Calculations on substitutional S on the C site at the (111) extrinsic stacking fault in silicon carbide [F-43m] (q = 0) with HSE06 on r2SCAN geometries (remark: not checked against measurements; the cell has little or no gap; the charge may not stay on the guest) yield a segregation energy at the site closest to the fault plane (negative = bound) of 0.826 eV and a segregation energy at the lowest-energy site near the fault (negative = bound) of 0.546 eV. With rev-vdW-DF2//r2SCAN+rVV10, we obtain for the reaction [C2F3O2]* + Mo(CO)6 → [C2F3O2]Mo(CO)5* + CO at a full inhibitor layer of CF3COOH (bound by CF3COOH + OH* → C2O2F3* + H2O; 3.4 per nm²), less one molecule per cell, on amorphous SiO2 with 4.1×10¹⁴ OH/cm² (supercell area of 1.45 nm²) (remark: not checked against measurements; an unconfirmed saddle; one patch of a glass that a learned potential made; the slab has a lower form) an energy of the transition state with respect to the separated reactants of 0.97 eV and an ETS − EIS, with the adsorbed state as initial state (IS) of 1.46 eV. With r2SCAN meta-GGA, we obtain for an O atom (bonded to 2 In, 1 Ga and 1 Zn; 3.83 Å from the defect) at interstitial H (charge -1; as H on metal; nearest metals Zn at 1.8 Å, In at 2.0 Å, Zn at 2.1 Å, Ga at 3.1 Å and Ga at 3.4 Å) in amorphous InGaZnO4 (cooled at 3 K/ps) (remark: such values missed their lab check; a learned potential made the glass; usually not the lowest form at this charge; includes a lasting rearrangement of the glass; the sign means little, as η is near 1) a ¹⁷O NMR quadrupolar coupling parameter C_Q of -2.80 MHz and an EFG asymmetry parameter η of 0.92. With ωB97M-V//PBE0-D3(BJ), we obtain for the gas-phase reaction InCp + H2O → In(OH) + CpH (remark: not checked against measurements) a reaction enthalpy at 298 K of 67.1 kJ mol⁻¹, a ΔG_rxn at 298 K and 1 bar of 59 kJ mol⁻¹, a ΔG_rxn at 500 K and 1 bar of 53 kJ mol⁻¹ and a ΔG_rxn at 700 K and 1 bar of 48 kJ mol⁻¹.